Ag2HgF4 in Imma by r2SCAN -> average volume per atom 16.6 Å3/atom